Computed values

| Formula | Symmetry | Case | Theory | Mean separation of the defect's silicon atom from 3 neighbouring oxygen atoms [Å] | Total spin magnetic moment [Bohr magnetons] |
|---|---|---|---|---|---|
| theta-Al<sub>2</sub>O<sub>3</sub> | No. 12 | Hf atom occupying an Al lattice site paired with a Si atom occupying an Al lattice site, q = -2, point group Cs | r2SCAN | 1.731 | 0 |